Computed values

| Formula | System | Theory | Remark | Result |
|---|---|---|---|---|
| W(110)-(2×1)-O (0.5 ML, threefold hollow sites) | MoCl5 adsorbed on a full inhibitor layer of butanethiol (bound by BuSH → C4H9S* + ½ H2; 5.3 per nm²), less one molecule per cell,, lateral cell area: 1.70 nm² | transition-state theory on rev-vdW-DF2//r2SCAN+rVV10 | not checked against measurements; each molecule is taken to wait as the bound ion; the adsorbed precursor is ionized, so this holds only at about one per cell; the reference layer relaxed to a lower form; with estimated vibrations | molecular desorption activation energy from the local Arrhenius slope at 400 °C 1.26 eV; log10 of the molecular desorption rate constant in s⁻¹ at 250 °C 4.7; log10 of the molecular desorption rate constant in s⁻¹ at 400 °C 7.4; log10 of the molecular desorption rate constant in s⁻¹ at 550 °C 9.1 |
| dried a-SiO2 substrate with strained Si exposed at the surface and free OH at 1.4 groups/nm² | bis(ethylcyclopentadienyl)ruthenium adsorbed on a full inhibitor layer of aniline (bound by aniline → C6H6N* + H*; 1.4 per nm²), lateral cell area: 1.45 nm² | transition-state theory on HSE06-D3(BJ)//r2SCAN+rVV10 | not checked against measurements; one patch of a glass that a learned potential made; the slab has a lower form; with estimated vibrations | molecular desorption activation energy from the local Arrhenius slope at 250 °C 0.94 eV; log10 of the molecular desorption rate constant in s⁻¹ at 150 °C 7.0; log10 of the molecular desorption rate constant in s⁻¹ at 250 °C 9.1; log10 of the molecular desorption rate constant in s⁻¹ at 350 °C 10.6 |